According to PBEsol, ordered Ta0.4Nb0.6N (space group P-6m2) (biaxial ε∥ = +1.6%, (0001) plane) (remark: doubtful) has a density of states within about 0.2 eV of the Fermi level of 0.090 states/eV per atom.